DFT results

crystal & case & theory & ⟨d(S–Ga)⟩ (defect S, 3 neighbors, 64-site cell, 1 k-point) [Å] & Mg-S bond distance at the defect in the 64-site cell with one k-point [Å] & total magnetic moment (spin contribution) [Bohr magnetons] \\
\hline
ZB GaAs & Mg$_\text{Ga}$-S$_\text{As}$ complex, charge state 0, C_3v symmetry & r2SCAN & 2.450 & 2.490 & 0 \\